Calculated properties

When the (100) surface plane of CrB-type YGe (d_slab = 10.6 Å) is calculated with PBEsol+D3(BJ), the density of states within about 0.2 eV of the Fermi level is 0.731 states/eV per atom.
We ran r2SCAN on the (110) surface plane of Ti2VSn [P4/mmm] (d_slab = 4.7 Å) and found that its density of states within about 0.2 eV of the Fermi level is 0.665 states/eV per atom, its spin polarisation near the Fermi level is 0.91 % and its largest spin moment on one atom is 2.046 μB.